{"compound": "C13H12ClNO2", "space_group": "P-1, No. 2", "method": "r²SCAN+rVV10", "energy separation ΔE to the next valence band [eV]": 0.21}
{"compound": "RbHgF", "space_group": "P4/nmm, No. 129", "method": "r²SCAN+rVV10", "energy separation ΔE to the next valence band [eV]": 1.98}
{"compound": "CsLiHgS2", "space_group": "Cmme, No. 67", "method": "r²SCAN+rVV10", "energy separation ΔE to the next valence band [eV]": 0.00}
{"compound": "CaZrO3", "space_group": "R-3c, No. 167", "method": "r2SCAN", "energy separation ΔE to the next valence band [eV]": 0.18}
{"compound": "SrCuPaS4", "space_group": "P21/m, No. 11", "method": "r2SCAN", "energy separation ΔE to the next valence band [eV]": 0.06}
{"compound": "TlAlTe2", "space_group": "C2/m", "method": "r²SCAN+rVV10", "energy separation ΔE to the next valence band [eV]": 0.49}
{"compound": "ScGaMoO6", "space_group": "P42nm, No. 102", "method": "r2SCAN", "energy separation ΔE to the next valence band [eV]": 0.26}
{"compound": "Cu2ZrSe3", "space_group": "C2/m, No. 12", "method": "r2SCAN", "energy separation ΔE to the next valence band [eV]": 0.04}